DFT results

Calculations on Ti3Mo2In [P4/mmm] with DFT-r2SCAN yield a mean Ti Bader volume of 11.2 Å^3, a mean Mo Bader volume of 21.9 Å^3 and a mean In Bader volume of 24.2 Å^3. Calculations on Y2Pd3P [Fmmm, #69] with DFT-r2SCAN yield a mean Bader charge on yttrium atoms of 1.82 e, a mean Bader charge on palladium atoms of -0.92 e and a mean Bader charge on phosphorus atoms of -0.88 e. With DFT-HSE06, we obtain for KBiMn2Cl8 [P-1] a theoretical min. direct gap of 4.14 eV and a theoretical band gap with SOC of 3.18 eV. Calculations on La3Ru2Ga9 [Immm, #71] with DFT-r2SCAN yield a theoretical band gap Eg of 0.0 eV. Calculations on C10H10N4O6 [Fdd2, #43] with r2SCAN+rVV10 yield a CBM effective mass of 5.30 mₑ. Calculations on ZrIrZn [Cmcm, #63] with DFT-r2SCAN yield a stiffness coefficient c44 of 73.0 GPa, a stiffness coefficient c55 of 105 GPa and a stiffness coefficient c66 of 67.9 GPa. Calculations on YScMgCo [P4mm, #99] with DFT-r2SCAN yield a Vzz at the Y nucleus of -1.57 ×10²¹ V/m², an EFG asymmetry parameter η at the Y site of 0.00, a Vzz at the Sc nucleus of 1.97 ×10²¹ V/m², an EFG asymmetry parameter η at the Sc site of 0.00, an absolute value of the nuclear quadrupole coupling constant of scandium of 10.5 MHz and a maximum scandium nuclear quadrupole resonance (NQR) frequency of 2.24 MHz. With DFT-r2SCAN, we obtain for MgRhAu2 [P4/mmm, #123] a Vzz at the Mg nucleus of 0.86 ×10²¹ V/m², an EFG asymmetry parameter η at the Mg site of 0.00, an absolute value of the nuclear quadrupole coupling constant of magnesium of 4.16 MHz, a maximum magnesium nuclear quadrupole resonance (NQR) frequency of 1.25 MHz, a Vzz at the Rh nucleus of -1.89 ×10²¹ V/m² and an EFG asymmetry parameter η at the Rh site of 0.00. With DFT-r2SCAN, we obtain for AgSc5S8 [F-43m, #216] an elastic shear modulus of 23.3 GPa, a Young's modulus E of 63.5 GPa, a Poisson's ratio of 0.36, a calculated density of 3.17 g/cm^3, a bulk modulus (K) of 76.0 GPa and an A^U of 0.48. With r2SCAN+rVV10, we obtain for C32H30Ag2N4O8 [P-1, #2] a K/μ of 2.24, a longitudinal acoustic velocity of 4.60 km s⁻¹, a speed of sound (transverse waves) of 2.43 km s⁻¹, an average elastic wave velocity vm of 2.72 km s⁻¹, a T_Debye of 388 K and a κph,min of 1.2 W/mK. With DFT-r2SCAN, we obtain for Pt6Ga8Ge [R-3, #148] a color coordinate L* of 80, an a* of -4, a b* value of 4 and a C* of 6. With DFT-r2SCAN, we obtain for Al2Sn(BO3)2F2 [I41/amd, #141] a boron 2p occupation number per atom of 1.0, a barycentre of the filled part of the B 2p band referenced to the valence band edge Ev of -5.05 eV, an oxygen 2p occupation number per atom of 5.0, a barycentre of the filled part of the O 2p band referenced to the valence band edge Ev of -3.70 eV, a fluorine 2p occupation number per atom of 5.7 and a barycentre of the filled part of the F 2p band referenced to the valence band edge Ev of -4.72 eV. Calculations on CsLaCdO3 [P21/m] with DFT-r2SCAN yield a Vzz at the Cs nucleus of -15.7 ×10²¹ V/m², an EFG asymmetry parameter η at the Cs site of 0.26, an absolute value of the nuclear quadrupole coupling constant of cesium of 1.31 MHz, a maximum cesium nuclear quadrupole resonance (NQR) frequency of 0.278 MHz, a Vzz at the La nucleus of 20.0 ×10²¹ V/m² and an EFG asymmetry parameter η at the La site of 0.58. Calculations on BaCaLa2Se4 [P2/m, #10] with r2SCAN+rVV10 yield a dip position in the reflection spectrum of 500 nm and a reflectivity at the dip of 9 %. With DFT-r2SCAN, we obtain for ScMg2Sb [P4/mmm, #123] an elastic shear modulus of 34.6 GPa, a Young's modulus E of 86.3 GPa, a Poisson's ratio of 0.25, a calculated density of 4.12 g/cm^3, a bulk modulus (K) of 56.5 GPa and an A^U of 0.31. With DFT-r2SCAN, we obtain for Gd3CoNi [C2/m, #12] a minimum Co–Ni interatomic distance of 2.51 Å, a minimum Gd–Co interatomic distance of 2.80 Å and a minimum Gd–Ni interatomic distance of 2.82 Å.